## free pair of neutral silicon and hafnium atoms, head-on impact, CM-frame energies, lowest electronic state obtained
scalar-relativistic Hartree-Fock results
remark: not checked against measurements; lacks spin-orbit coupling, which matters here
closest-approach distance at 1 eV: 2.001 angstrom
closest-approach distance at 3 eV: 1.844 angstrom
closest-approach distance at 10 eV: 1.596 angstrom
closest-approach distance at 30 eV: 1.331 angstrom
closest-approach distance at 100 eV: 1.046 angstrom

## Si (space group Fd-3m), cleavage through a sheet of In on Si sites in the (111) plane, 1.95 In per nm² or 1 per 4 primitive cells of the plane, neutral cell, cut between atomic planes 2.36 Å apart, with In in the crystal before cleaving
r²SCAN results
partial charge on indium from Bader analysis: 0.24 e
minimum In-Si distance: 2.509 angstrom
expansion perpendicular to the sheet: 0.16 angstrom

## free pair of neutral argon and yttrium atoms, putative electronic ground state
scalar-relativistic r2SCAN results
relative energy E_rel of the second-lowest vs. the lowest electronic configuration found at 1.5 Å: 0.41 eV
relative energy E_rel of the second-lowest vs. the lowest electronic configuration found at 1.6 Å: 0.32 eV
relative energy E_rel of the second-lowest vs. the lowest electronic configuration found at 1.8 Å: 0.19 eV
relative energy E_rel of the second-lowest vs. the lowest electronic configuration found at 2 Å: 0.08 eV
relative energy E_rel of the second-lowest vs. the lowest electronic configuration found at 2.2 Å: 0.01 eV
relative energy E_rel of the second-lowest vs. the lowest electronic configuration found at 2.4 Å: 0.09 eV

## bare Mo(110), MoO2Cl2 adsorbed on a full inhibitor layer of butanal (bound by butanal → C4H7O* + ½ H2; 5.9 per nm²), 1.54 nm² cell
transition-state theory on optB88-vdW//r2SCAN+rVV10 results
remark: not checked against measurements; it binds more strongly between the inhibitors; the adsorbed precursor is ionized, so this holds only at about one per cell; with estimated vibrations
molecular desorption activation energy from the local Arrhenius slope at 400 °C: 0.63 eV
common logarithm of k_des in s⁻¹ for the molecularly adsorbed species leaving intact at 250 °C: 10.3
common logarithm of k_des in s⁻¹ for the molecularly adsorbed species leaving intact at 400 °C: 11.7
common logarithm of k_des in s⁻¹ for the molecularly adsorbed species leaving intact at 550 °C: 12.6

## surface reaction Cu(P(CH3)3)(ads) → Cu(ads) + P(CH3)3(ads) on θ-CuAl2(001), Al-terminated
harmonic transition-state theory on optB88-vdW//rev-vdW-DF2 results
remark: the same calculation in rev-vdW-DF2 missed its lab check on barriers
log₁₀ of the forward rate constant kf (s⁻¹) at 200 °C: 5.0
log₁₀ of the forward rate constant kf (s⁻¹) at 300 °C: 6.3
log₁₀ of the forward rate constant kf (s⁻¹) at 400 °C: 7.3

## free pair of neutral aluminum and manganese atoms, lowest electronic state found, classical scattering, repulsive part of the potential, vs. center-of-mass energy
scalar-relativistic CCSD(T) results
remark: not checked against measurements; less sure, as one determinant describes the pair poorly
transport cross section at 100 eV: 2.98 Å²
transport cross section at 300 eV: 1.73 Å²
transport cross section at 1000 eV: 0.790 Å²
transport cross section at 3000 eV: 0.359 Å²

## free pair of neutral chlorine and zinc atoms, head-on impact, CM-frame energies, lowest electronic state obtained
scalar-relativistic r2SCAN results
remark: not checked against measurements
closest-approach distance at 1 eV: 1.639 angstrom
closest-approach distance at 3 eV: 1.559 angstrom
closest-approach distance at 10 eV: 1.398 angstrom
closest-approach distance at 30 eV: 1.188 angstrom
closest-approach distance at 100 eV: 0.919 angstrom
closest-approach distance at 300 eV: 0.700 angstrom

## AlIr (space group Pm-3m), suspended (110)-oriented film, 0.64 nm in thickness,, 3 atomic layers thick, top surface covered by an ordered fluorine overlayer at 7.9 atoms nm⁻², T = 300 K, current ∥ [1-10]
r²SCAN results
remark: not checked against measurements
Sharvin conductance per unit width: 3.82 G₀/nm
area-normalized ballistic conductance: 0.466 ×10¹⁵ S/m²
ballistic conductance per unit area relative to bulk: 1.52
σ/σ_bulk in the constant relaxation time approximation with τ = τ_bulk: 0.981
ballistic conductance relative to the clean film along the same crystal direction: 0.550

## gas-phase reaction SiH2(CH3)2 → SiHCH3 + CH4
optB88-vdW//PBE0-D3(BJ) results
remark: not checked against measurements
enthalpy change for the reaction at 298 K: 214.3 kJ mol⁻¹

## ZnO (zinc oxide), N_O-N_O, charge -1, spin 1/2, about Cs symmetry, nucleus: O with 4 Zn at 1.96 to 2.02 Å, 3.22 Å from the atom with the most spin, mean of 2 alike
r2SCAN on HSE06 geometries results
¹⁷O quadrupolar coupling constant CQ: 0.27 MHz
spin-up minus spin-down electron count in the atom's Voronoi cell: 0.019 electrons

## bare Ru(0001) versus methylated amorphous SiO2 (a model of SiOCH), with 2.8 Si-CH3 and 1.4 OH per nm², initial uptake of bis(ethylcyclopentadienyl)ruthenium after the inhibitor hexamethyldisilazane (100 Pa; a layer with a one-molecule gap in each cell wherever it stays, which leaves SiOCH with none), at 10 Pa precursor
transition-state theory on rev-vdW-DF2//r2SCAN+rVV10 (no better than guessing on published processes) results
remark: this method missed its lab check on sticking probabilities; first steps on ideal surfaces, not a film's selectivity; one patch of a glass that a learned potential made; the slab may have a lower form; this approach missed its lab check on selectivity; uptake on Ru(0001) may be too high; uptake on SiOCH may be too high
log10 of the Ru(0001)/SiOCH uptake rate ratio at 250 °C: 17.8
log10 of the Ru(0001)/SiOCH uptake rate ratio at 350 °C: 15.0

## gas-phase dissociative ionization e⁻ + Mo(EtCp)(CO)2 → Mo(CO)2 + EtCp⁺ + 2 e⁻
PBE0-D3(BJ)//ωB97X-D3(BJ) results
remark: not checked against measurements; a ground state's spin is unsure
thermodynamic threshold energy at 0 K: 12.13 eV

## iPrOH adsorbed on β-Si3N4(0001) with 6.0 F and 6.0 NH per nm², molecular adsorption, coverage 0.67 nm⁻²
r2SCAN+rVV10 results
Bader charge on the adsorbate (net, positive for electron loss): 0.03 e
adsorbate-induced shift of the vacuum level: -0.33 eV

## gas-phase dissociative ionization e⁻ + SiMe(NEt2) → SiMe + NEt2⁺ (rearranged) + 2 e⁻
PBE0-D3(BJ)//ωB97X-D3(BJ) results
remark: not checked against measurements
thermodynamic threshold energy at 0 K: 8.98 eV

## splitting of surface-bound SiN into adsorbed nitrogen and silicon atoms on Al-terminated Al3Ti(110)
RPBE//rev-vdW-DF2 results
ETS − EIS, with the adsorbed reactant as initial state: 0.48 eV

## amorphous HfO2 film surface carrying 6.7 fluorine atoms per nm², reaction HfCl2* + F* + SiCl4(g) → HfCl3* + SiFCl3(g) at a top Hf atom (originally bonded to 5 F and 1 O), 1.19 nm^2 surface supercell
r2SCAN+rVV10 results
remark: not checked against measurements; a state may be metastable; one patch of a glass that a learned potential made; the surface is metastable, as it has a lower form
reaction energy for uptake of the ligand: -0.25 eV

## α-Al2O3 (space group R-3c), interstitial Fe
DD-RSH-CAM results
remark: a lower state may be missing; less sure for a partly filled d or f shell; a charge may not be stable; an unsure finite-size correction; the carriers may be the host's own; the host's gap may be too wide; this method missed its lab check
charge-state transition level (3+/5+) referenced to the VBM: 0.01 eV
charge-state transition level (3+/5+) under the CBM: 9.97 eV

## 6.0 HF/nm² adsorbed on hydroxylated monoclinic ZrO2(-111) with an initial bridging-OH coverage of 4.5 nm⁻², 1.33 nm^2 surface supercell
HSE06//r2SCAN+rVV10 results
remark: a rebuilt layer, which a real surface needn't reach
vacuum-referenced valence-band maximum (VBM) of the slab: -7.54 eV
lowest empty electronic level of the slab, measured from vacuum: -2.07 eV

## the gas-phase reaction CH3C(O)OH + Si(CH3)(OSiH3)3 → CH4 + Si(OSiH3)3(OC(O)(CH3)), second reactant: a molecular model of a methyl; surface modeled: a low-k organosilicate
ωB97M-V//ωB97X-D3(BJ) results
remark: not checked against measurements
enthalpy barrier at 298 K with respect to the free reactants on the singlet potential energy surface: 140.4 kJ mol⁻¹

## amorphous SiO2 surface bearing 4.1 OH groups per nm², reaction O-H* + Ru(acac)2(CO)2 → O-Ru(acac)(CO)2* + Hacac (Ru(acac)2(CO)2 = bis(acetylacetonato)dicarbonylruthenium) at a full inhibitor layer of (dimethylamino)trimethylsilane (bound by SiMe3(NMe2) + H* → SiC3H9* + C2H7N; 2.8 per nm²), less one molecule per cell,, cell footprint 1.45 nm², gas pressure set to 10 Pa
transition-state theory on r2SCAN+rVV10 results
remark: not checked against measurements; from a constrained structure, not a true saddle; one patch of a glass that a learned potential made; the slab has a lower form; the top may be a constrained point on the way into the layer; with estimated vibrations
lg(k_rev/s⁻¹), T = 250 °C: 5.4
log10 γ (γ = reaction probability per collision) at 250 °C: -15.8

## surface-bound C2 on (210)-oriented TiSi (silicon termination, axial lengths b < c < a)
r2SCAN+rVV10//rev-vdW-DF2 results
remark: the same calculation in rev-vdW-DF2 missed its lab check
formation energy w.r.t. CH4(g) + H2(g): 3.87 eV

## polar orthorhombic ZrO2 (space group 29) with cation-site Y at 6.25% and compensating O vacancies on 1.56% of the O sublattice, (001) film, -3% epitaxial strain, one Zr30Y2O63 SQS supercell
r2SCAN+rVV10 results
Y effective coordination number: 6.3
average first-shell bond length of Y: 2.236 angstrom
Zr effective coordination number: 6.7
average first-shell bond length of Zr: 2.121 angstrom
O effective coordination number: 3.4
average first-shell bond length of O: 2.123 angstrom

## gaseous SiMe3(NiPr2)⁺, doublet, cation of: (diisopropylamino)trimethylsilane
ωB97X-D3(BJ) results
Hirshfeld spin population on the diisopropylamido ligand: 0.92

## gaseous TaCl5(PMe3), name: pentachloro(trimethylphosphine)tantalum
ωB97M-V//ωB97X-D3(BJ) results
remark: not checked against measurements
vertical IP: 9.69 eV
ionization energy (adiabatic): 8.86 eV
electron affinity at the fixed neutral geometry: 2.05 eV
adiabatic electron affinity: 2.39 eV
E(neutral) − E(anion) at the anion's equilibrium geometry: 2.69 eV